Computed values

Formula, Symmetry, Theory, Minimum direct energy gap less the fundamental gap with the dielectric-dependent hybrid DD-r²SCANH [eV]
CsHI2, I4/mcm, DD-r2SCANH with spin-orbit coupling, 0.14
Sr2GaNbO6, C2/m, DD-r2SCANH with spin-orbit coupling, 0.00
delta-UO3, -, DD-r2SCANH with spin-orbit coupling, 0.63
BaPbS2, Pm, DD-r2SCANH with spin-orbit coupling, 0.01
CuCd2AlTe4, I-42m, DD-r2SCANH with spin-orbit coupling, 0.00
NaIF4, I4/mcm, DD-r2SCANH with spin-orbit coupling, 0.00
Sb2TeS2, P21/c, DD-r2SCANH with spin-orbit coupling, 0.10
RbZn(CO3)F, P-6, DD-r2SCANH with spin-orbit coupling, 1.05
SnWO4, Cc, DD-r2SCANH with spin-orbit coupling, 0.07
Ba2NI, P63/mmc, DD-r2SCANH with spin-orbit coupling, 0.00
Ba(OH)Cl, P63mc, DD-r2SCANH with spin-orbit coupling, 0.22
LiSbO2, C2/c, DD-r2SCANH with spin-orbit coupling, 0.54
BaAl2Te4, P4/nbm, DD-r2SCANH with spin-orbit coupling, 0.00
BaSn3S4, R3m, DD-r2SCANH with spin-orbit coupling, 0.00
Ba3Ti3O6(BO3)2, P31m, DD-r2SCANH with spin-orbit coupling, 0.46
KNbO3, R3, DD-r2SCANH with spin-orbit coupling, 0.23
Li4CuCl5, Cmmm, DD-r2SCANH with spin-orbit coupling, 1.19
ZnHfF6, R-3, DD-r2SCANH with spin-orbit coupling, 0.50
CuAl5Se8, F-43m, DD-r2SCANH with spin-orbit coupling, 0.00
Be3WN4, P-43m, DD-r2SCANH with spin-orbit coupling, 0.08
Lu2CBr2, R-3m, DD-r2SCANH with spin-orbit coupling, 0.23
LiGeBS4, I-4, DD-r2SCANH with spin-orbit coupling, 0.16